First-principles data

Calculations on a surface O atom (bonded to 2 Hf, and to Hf of the adsorbate; 0.7 Å below the adsorbate-free surface's top heavy atom; one of 2 alike) beside the adsorbed product of the step O-Hf(NMe2)3* + H2O → O-Hf(NMe2)2(OH)* + HNMe2 (earlier: Hf(NMe2)4 binds at O-H and loses NMe2 as HNMe2) on hydroxylated m-HfO2(001) at a bridging OH coverage of 7.6 nm⁻² (surface coverage 0.95 nm⁻²) with r2SCAN on r2SCAN+rVV10 geometries (remark: the product may have lower forms) yield a Bader charge on O in the ground state of -1.32 e, a Bader charge of O with the core hole (hole charge included) of -0.80 e and an initial-state O 1s CLS range over like atoms (max − min) of 0.32 eV.